Simulation summary

At the DD-PBE0 on HSE06 geometries level, O-site N in zincite (zinc(II) oxide) (charge +2, spin 1/2, about Cs symmetry, nucleus: Zn with 2 O at 1.91 Å, 1 N at 1.93 Å and 2 Zn at 2.75 Å, 1.93 Å from the atom with the most spin) (remark: this charge is never the stable one; the isotropic part lacks core polarization) shows an isotropic hyperfine coupling constant of ⁶⁷Zn of -19.5 MHz and a ⁶⁷Zn dipolar hyperfine coupling T (A∥ = a$_{iso}$ + 2T) of -0.95 MHz.